Calculated properties

* Fr₂AuSbCl₆ [Fm3̄m, no. 225]: HSE06 theoretical band gap 0.94 eV
* Rb₃TlCr₂O₈ [P3̄m1, no. 164]: r2SCAN theoretical band gap 2.82 eV
* TlPu₂O₂ [I4/mmm, no. 139]: r2SCAN theoretical band gap 0.00 eV
* FePtCl₆·6H₂O [P1̄, no. 2]: HSE06 theoretical band gap 1.58 eV
* paramontroseite VO2 [Pnma]: HSE06 theoretical band gap 2.38 eV [measured: VO2 (monoclinic M): band gap = 0.7 eV (approximate, insulating low-temperature phase)]
* La₂IrCuAs₂O₂ [P4̄m2, no. 115]: r2SCAN theoretical band gap 0.00 eV
* HfZr3Cu2 [P4mm]: r2SCAN theoretical band gap 0.00 eV
* alumotantite (AlTaO₄): HSE06 theoretical band gap 4.99 eV
* TmScO2Te [P21/m]: HSE06 (remark: 4f levels left out) theoretical band gap 2.11 eV
* InMoO4 [P21/c]: HSE06 theoretical band gap 1.71 eV
* CdZnTeSe [Cc, no. 9]: HSE06 theoretical band gap 1.77 eV
* C₁₂H₁₂Cl₄N₂Pd [P1̄, no. 2]: HSE06 theoretical band gap 2.34 eV
* YAgBi₂S₅ [Cmc2₁, no. 36]: HSE06 theoretical band gap 1.50 eV
* Tl2CaFeF6 [I4/mmm]: HSE06 theoretical band gap 2.45 eV
* C₁₂H₁₆Cl₄CuN₂ [C2/c, no. 15]: r2SCAN+rVV10 theoretical band gap 1.16 eV
* PHF₄ [P2₁/c, no. 14]: HSE06 theoretical band gap 9.56 eV
* K₂ZrF₆ [Cmcm, no. 63]: HSE06 theoretical band gap 8.23 eV
* Cu₂Al₆O₅(BO₃)₄ [Cm, no. 8]: r2SCAN theoretical band gap 1.50 eV
* Ni₅Pt₇ [Cmmm, no. 65]: HSE06 theoretical band gap 0.00 eV
* Pt₁₂CuZn₃ [P4/mmm, no. 123]: r2SCAN theoretical band gap 0.00 eV
* CoMn₂Ti₂S₈ [C2/m, no. 12]: HSE06 theoretical band gap 0.00 eV
* Sc₄SiSe₃ [I4/mmm, no. 139]: HSE06 theoretical band gap 0.00 eV
* Ca₂MnNbO₆ [P2₁/m, no. 11]: HSE06 theoretical band gap 2.36 eV
* CmOI [P4/nmm, no. 129]: r2SCAN+rVV10 theoretical band gap 3.44 eV